r2SCAN meta-GGA gives CoNi4Cu (space group P4/mmm) (remark: without LO-TO splitting) a maximum zone-center phonon frequency (no LO-TO splitting) of 290 cm-1.

vdW-DF-C09 predicts that a neutral lead-site vacancy (V_Pb) in Zr5Pb3 (space group P63/mcm, #193) (32 atoms per supercell) has a DOS within ~0.4 eV of E_F of 0.833 states/eV per atom.

DFT (PBEsol) predicts that the (001) surface of Ba5Sb4 (space group Cmce) (18.0 Å film) has a conduction band minimum below the vacuum level of 1.96 eV.

r2SCAN meta-GGA predicts that MnCr3Pt12 (space group Im-3m, #229) has a total magnetic moment per atom of 0.82 Bohr magnetons per atom.

r2SCAN meta-GGA predicts that MnCo4 (space group I4/m, #87) has a lattice constant a of 5.551 Å, a cell length c of 3.716 Å, a mass density of 8.432 g cm⁻³, an average nearest-neighbor distance of 2.431 Å and a minimum interatomic distance of 2.410 Å.

HSE06 hybrid DFT predicts that a (10-10) slab of Zr8NO2 (thickness ≈ 12 Å, indices referred to the ordered cell, Se substituted for the outermost O) has a DOS within ~0.2 eV of E_F of 0.592 states/eV per atom.

r²SCAN+rVV10 predicts that a neutral nickel-on-aluminum antisite (Ni_Al) in PdNi3Ga3Al (space group R3, #146) (supercell size: 32 atoms, reference: pure elements) has a defect formation enthalpy ΔH_f of 2.09 eV.

HSE03 predicts that a phosphorus substitutional on arsenic (P_As) in MgPd7Sb2As2 (space group C2/m, #12) (1 out of 8) has a DOS within ~0.4 eV of E_F of 0.380 states/eV per atom.

MACE-MPA-0 (machine-learned potential) predicts that a manganese substitutional on nickel (Mn_Ni) in Mg2Sc3Ni3 (space group P63/mcm, #193) (1 out of 12) has an energy of substitution of 1.42 eV.

r2SCAN meta-GGA gives a (1 1 0)-oriented ZrNbN surface (space group P4/nmm, #129) (9.3 Å thick film) an E_vac − E_F of 3.73 eV.

N12 predicts that a (1 1 0)-oriented CoV surface (space group Pm-3m, #221) (8.1 Å thick film) has a DOS within ~0.2 eV of E_F of 1.321 states/eV per atom, a spin polarization around the Fermi energy of 31.15 % and a maximum atom-resolved spin moment of 1.148 Bohr magnetons.

vdW-DF2 predicts that a neutral arsenic-on-gallium antisite (As_Ga) (site 3 of 4) in Ga2Al2N3As (space group Cm, #8) (32 atoms per supercell) has a DOS within ~0.4 eV of E_F of 0.066 states/eV per atom.

r2SCAN meta-GGA predicts that a (0 1 0)-oriented Ca2O2Cl3 surface (space group C2/m, #12) (6.0 Å thick film) has an average nearest-neighbor distance of 2.194 Å, a film thickness (nucleus to nucleus) of 5.359 Å and a minimum interatomic distance of 1.299 Å.

HISS gives a (100) slab of Pd5Au7 (film thickness ca. 13 Å, Miller–Bravais indices {10-12} in the underlying hexagonal lattice) a DOS within ~0.2 eV of E_F of 0.256 states/eV per atom.

DFT-LDA gives a cobalt substitutional on iridium (Co_Ir) in Ba3Ir4Ge4 (space group I-42m, #121) (1 out of 12) (remark: doubtful: it includes the strain energy of another functional's geometry) an energy of substitution of 0.57 eV.

DFT (PBEsol) gives a (1 0 0)-oriented PrCuSb2 surface (space group P4/nmm, #129) (4.3 Å thick film) an E_vac − E_F of 3.76 eV.

mTASK predicts that the (100) surface of AcZnAsO (space group P4/nmm) (4.1 Å film) has a conduction band minimum below the vacuum level of 1.81 eV.

HSE06 hybrid DFT predicts that a neutral germanium-on-silicon antisite (Ge_Si) (site 5 of 8) in SiGe (space group R3m, #160) (48 atoms per supercell) has a calculated widest gap in the density of states around E_F of 1.013 eV and a calculated highest occupied to lowest unoccupied eigenvalue gap of 1.013 eV. In experiments on Si0.5Ge0.5 (alloy, amorphous), the optical gap is 1.45 eV (film, hydrogenated a-Si,Ge:H, about 50 at.% Ge, glow discharge, Tauc plot).

HSE06 hybrid DFT predicts that a magnesium substitutional on silver (Mg_Ag) in CaAu10Ag2 (space group P-1, #2) (1 out of 4) has a DOS within ~0.4 eV of E_F of 0.231 states/eV per atom.

r2SCAN meta-GGA gives a scandium substitutional on hafnium (Sc_Hf) in BaB2HfO6 (space group R-3, #148) (1 out of 4) a lattice constant a of 5.176 Å, a cell length c of 16.77 Å, a ⟨d⟩ from the doped site to its 6 NNs of 2.093 Å and a relative change in volume per atom of 0.268 %.

r²SCAN+D3(BJ) predicts that BeSnSb2 (space group I-42d) (remark: doubtful: it includes the strain energy of another functional's geometry) has a ΔE_f of -0.01 eV atom⁻¹.

r2SCAN meta-GGA gives Pb substituting for Si in BaAu3Si (space group P21/m) (1 in 6) a DOS within ~0.4 eV of E_F of 0.347 states/eV per atom.

GAM predicts that a (0 0 1)-oriented Ca4IrZn surface (space group C2/c, #15) (8.2 Å thick film) (remark: doubtful: it includes the strain energy of another functional's geometry) has a γ_surf of 0.80 J/m^2.

r2SCAN meta-GGA predicts that the (100) surface of Ca2SnO4 (space group Pbam) (11.5 Å film) has a calculated VBM–CBM gap of 2.23 eV. In experiments on bulk Ca2SnO4 (Pbam), the band gap is 5.05 eV.

DFT (PBEsol) predicts that a neutral sulfur-site vacancy (V_S) (site 2 of 7) in a sheet of Hf4S7Se (36 atoms per supercell) has a vertical distance between the top and bottom atoms of 3.301 Å, a mean outward NN displacement Δr around the defect of 0.368 Å and a maximum host-atom displacement of 0.390 Å.

HSE06 hybrid DFT gives a sodium substitutional on cesium (Na_Cs) in cubic CsK2Sb (1 out of 8) an energy of substitution of 0.46 eV.

DFT (PBEsol) gives Na3Bi3ZrS8 (space group R-3m) a ΔE_f of -0.93 eV atom⁻¹.

DFT (PBEsol) gives the (11-20) surface of HfTiN2 (space group R-3m) (4.6 Å film) a DOS within ~0.2 eV of E_F of 0.594 states/eV per atom.

DFT-LDA predicts that a (10-10)-oriented Zn3Se2Te surface (space group P63mc, #186) (3.5 Å thick film) (remark: doubtful: it includes the strain energy of another functional's geometry) has a γ_surf of 0.46 J/m^2.

DFT (PBEsol) predicts that a (1 0 0)-oriented TaMo3 surface (space group C2/m, #12) (7.9 Å thick film) has a γ_surf of 3.67 J/m^2.

r2SCAN meta-GGA gives a neutral oxygen-site vacancy (V_O) (3-fold site) in Na2ScCrO4 (space group P2/m, #10) (32 atoms per supercell) a total spin magnetic moment of the cell of 12 Bohr magnetons and a maximum atom-resolved spin moment of 2.660 Bohr magnetons.

rev-vdW-DF2 gives Os substituting for Ru (site 1 of 3) in Ca2Ru3CoGe4 (space group P-4m2) (1 in 9) (remark: doubtful: it includes the strain energy of another functional's geometry) an energy of substitution of 0.75 eV.